Simulation summary

crystal  symmetry  functional  result
PtO(PO4)  C2/c  r2SCAN  product of resistivity and electron mean free path along the least favourable axis 185 ×10⁻¹⁶ Ω m²
intermetallic SrAg2Au3  Cmcm  r2SCAN  product of resistivity and electron mean free path along the least favourable axis 27.5 ×10⁻¹⁶ Ω m²
intermetallic RhBi3  Pnma  r2SCAN+rVV10  product of resistivity and electron mean free path along the least favourable axis 29.6 ×10⁻¹⁶ Ω m²
lanthanum iridium gold arsenide (La2Ir4AuAs3)  P-4m2  r2SCAN  product of resistivity and electron mean free path along the least favourable axis 47.2 ×10⁻¹⁶ Ω m²
cesium yttrium protactinium selenide (Cs2YPaSe4)  P2/m  r2SCAN+rVV10  product of resistivity and electron mean free path along the least favourable axis 742 ×10⁻¹⁶ Ω m²
intermetallic Ba2PdGa3  Pmm2  r2SCAN  product of resistivity and electron mean free path along the least favourable axis 311 ×10⁻¹⁶ Ω m²
calcium palladium oxide (CaPd2O4)  I4_1/a  r2SCAN  product of resistivity and electron mean free path along the least favourable axis 32.5 ×10⁻¹⁶ Ω m²; degree of transport spin polarisation -15 %
scandium zirconium nitride (Sc3ZrN4)  Cmmm  r2SCAN  product of resistivity and electron mean free path along the least favourable axis 17.7 ×10⁻¹⁶ Ω m²
intermetallic Ti4Ni5Cu  P4/mmm  r2SCAN  product of resistivity and electron mean free path along the least favourable axis 30.7 ×10⁻¹⁶ Ω m²
Zr6ON5  C2/m  r2SCAN  product of resistivity and electron mean free path along the least favourable axis 11.3 ×10⁻¹⁶ Ω m²
Y2ReC2  Pnma  r2SCAN  product of resistivity and electron mean free path along the least favourable axis 34.4 ×10⁻¹⁶ Ω m²
scandium copper silicide (ScCu4Si2)  R-3m  r2SCAN  product of resistivity and electron mean free path along the least favourable axis 16.9 ×10⁻¹⁶ Ω m²